{"formula": "indium monosulfide", "case": "2D sheet", "xc": "HSEsol", "electron affinity [eV]": 4.15}
{"formula": "orthorhombic Pd3AlPb2Br2", "sg": "Imm2, no. 44", "case": "at p = 1.5 GPa", "xc": "LDA", "volume [Å³/atom]": 21.6}
{"formula": "zircon-type gadolinium vanadate", "xc": "PBE+U", "formation energy [eV/atom]": -3.17}
{"formula": "CsCl-type LaIn", "sg": "Pm-3m, no. 221", "xc": "PBEsol", "elastic constant C44 [GPa]": 41.00, "Poisson's ratio (Hill average)": 0.321}